First-principles data

formula & symmetry & system & method & remark & result \\
\hline
cubic indium(III) oxide & - & silicon interstitial defect (Si$_\text{i}$), charge state +4, free-carrier scattering neglected, defect concentration 1 × 10²⁰ cm⁻³ & r2SCAN + T-matrix and Boltzmann transport & this method missed its lab check on dopants that give free carriers; the defect's scattering is probably a little low & LTC at 300 K with a 20 nm boundary MFP 2.86 W/m·K; LTC at 300 K with a 100 nm boundary MFP 4.12 W/m·K; LTC at 300 K with a 1000 nm boundary MFP 6.49 W/m·K \\
4H-SiC & P63mc & Pd on C's site, 4H polytype, hexagonal (h) C site, neutral, 1e20 defects/cm³ & HSE06 (partly with r2SCAN force constants) + T-matrix and Boltzmann transport & the same calculation in r2SCAN missed its lab check; from a small supercell, whose images affect the defect strongly & phonon thermal conductivity normal to the c-axis at 300 K 145 W/m·K; lattice thermal conductivity along the c axis at 300 K 131 W/m·K \\
cubic indium phosphide & F$\bar{4}$3m & sodium interstitial defect (Na$_\text{i}$), charge state +1, free-carrier scattering neglected & PBEsol (partly with r2SCAN force constants) + T-matrix and Boltzmann transport & the same calculation in r2SCAN missed its lab check on dopants that give free carriers; the defect's scattering is probably a little low & lattice thermal conductivity (LTC) with 1 × 10^17 defects/cm^3 at T = 300 K 51.1 W/m·K; phononic thermal conductivity at 300 K with 1 × 10¹⁸ defects per cubic centimeter 50.5 W/m·K; lattice thermal conductivity at 300 K for a defect concentration of 1 × 10¹⁹ cm⁻³ 45.6 W/m·K; lattice thermal conductivity (LTC) with 1 × 10^20 defects/cm^3 at T = 300 K 28.6 W/m·K; κ$_{ph}$ (T = 300 K, n$_{def}$ = 1 × 10²¹ cm⁻³) 13.8 W/m·K \\
α-gallium(III) oxide & - & arsenic dopant on an oxygen site (As$_\text{O}$), charge state +5, off-site As (interstitial–vacancy-like), free-carrier scattering neglected, defect concentration 1×10²⁰ cm⁻³, directionally averaged & PBEsol (partly with r2SCAN force constants) + T-matrix and Boltzmann transport & the same calculation in r2SCAN missed its lab check on dopants that give free carriers & LTC at 300 K with the defect modelled solely by its mass difference ΔM 14.7 W/m·K \\
indium gallium zinc oxide & R3m & chromium dopant on an indium site (Cr$_\text{In}$), chemically ordered model, uncharged defects at 1E20/cm³, 3 unpaired e⁻ per defect & r2SCAN + T-matrix and Boltzmann transport & this method missed its lab check; leaves out scattering by the defect's spin or reorientation; the real, disordered material conducts heat much less well & lattice thermal conductivity along the c axis at 300 K 16.6 W/m·K \\
cubic diamond (carbon) & - & substitutional iodine dopant (I$_\text{C}$), q = +2, 1 unpaired spin, defect density 1e20 cm⁻³, without phonon-carrier scattering & HSE06 (partly with r2SCAN force constants) + T-matrix and Boltzmann transport & the same calculation in r2SCAN missed its lab check on dopants that give free carriers; leaves out scattering by the defect's spin or reorientation; from a small supercell, whose images affect the defect strongly & LTC at 300 K with the defect modelled solely by its mass difference ΔM 558 W/m·K; κ$_{lat}$ at 300 K with the defect modeled as a pure force-constant perturbation 482 W/m·K \\
wurtzite beryllium oxide & P6$_3$mc & carbon dopant on a beryllium site (C$_\text{Be}$), C relaxed into a vacancy–C_i-like complex with q = -2, phonon–electron scattering omitted, directional avg. & r2SCAN + T-matrix and Boltzmann transport & this method missed its lab check on dopants that give free carriers; the defect's scattering is probably a little low & lattice thermal conductivity (LTC) with 1 × 10^17 defects/cm^3 at T = 300 K 353 W/m·K; phononic thermal conductivity at 300 K with 1 × 10¹⁸ defects per cubic centimeter 344 W/m·K; lattice thermal conductivity at 300 K for a defect concentration of 1 × 10¹⁹ cm⁻³ 281 W/m·K; lattice thermal conductivity (LTC) with 1 × 10^20 defects/cm^3 at T = 300 K 121 W/m·K; κ$_{ph}$ (T = 300 K, n$_{def}$ = 1 × 10²¹ cm⁻³) 35.2 W/m·K \\
β-silicon nitride & P6$_3$/m & iron interstitial defect (Fe$_\text{i}$), neutral defect with 2 unpaired electrons, concentration 1 × 10²⁰ cm⁻³ & r2SCAN + T-matrix and Boltzmann transport & this method missed its lab check; leaves out scattering by the defect's spin or reorientation; may not be converged in the phonon mesh; this method makes the pure crystal's conductivity far too high; rough, as an atom is too loosely held to be harmonic & phonon thermal conductivity normal to the c-axis at 300 K 85.0 W/m·K; lattice thermal conductivity along the c axis at 300 K 201 W/m·K \\